DFT results

We ran r2SCAN on MnAl (R3̄m) and found that its net spin moment is 0.00 μB/atom.
When Fe₇Ni₂ (P3̄m1) is calculated with r2SCAN, the net spin moment is 2.37 μB/atom.